{"compound": "K6HgSe4", "space_group": "No. 186", "method": "r2SCAN+rVV10", "electron effective mass [electron masses]": 0.33}
{"compound": "GaAlSe3", "space_group": "Cmc21", "method": "r2SCAN+rVV10", "electron effective mass [electron masses]": 0.42}
{"compound": "NaTaSiO5", "space_group": "No. 15", "method": "DFT (r2SCAN)", "electron effective mass [electron masses]": 1.40}
{"compound": "NH4Zn4(NH3)(PO4)3", "space_group": "No. 2", "method": "DFT (r2SCAN)", "electron effective mass [electron masses]": 0.50}
{"compound": "NaRa2ReO6", "space_group": "Fm-3m", "method": "DFT (r2SCAN)", "electron effective mass [electron masses]": 1.10}
{"compound": "Sr4CaTe5", "space_group": "No. 139", "method": "r2SCAN+rVV10", "electron effective mass [electron masses]": 0.36}
{"compound": "NaLiNpS3", "space_group": "P21/m", "method": "DFT (r2SCAN)", "electron effective mass [electron masses]": 13.00}
{"compound": "SbH3C2O4F6", "space_group": "No. 9", "method": "r2SCAN+rVV10", "electron effective mass [electron masses]": 20.00}
{"compound": "RbYS4", "space_group": "P4/nbm", "method": "DFT (r2SCAN)", "electron effective mass [electron masses]": 0.64}
{"compound": "Cu2ZrTeSeS", "space_group": "No. 12", "method": "DFT (r2SCAN)", "electron effective mass [electron masses]": 0.60}
{"compound": "FeSi2O6", "space_group": "No. 15", "method": "r2SCAN+U+rVV10", "electron effective mass [electron masses]": 38.00}
{"compound": "KNiPdBr6", "space_group": "C2", "method": "r2SCAN+U+rVV10", "electron effective mass [electron masses]": 6.80}
{"compound": "LiCaBi", "space_group": "No. 189", "method": "r2SCAN+rVV10", "electron effective mass [electron masses]": 0.24}
{"compound": "La3YbCu2O8", "space_group": "No. 99", "method": "DFT (r2SCAN)", "electron effective mass [electron masses]": 0.78}
{"compound": "KIn5S8", "space_group": "No. 12", "method": "DFT (r2SCAN)", "electron effective mass [electron masses]": 0.21}
{"compound": "Sr2GaO3Br", "space_group": "No. 129", "method": "r2SCAN+rVV10", "electron effective mass [electron masses]": 0.39}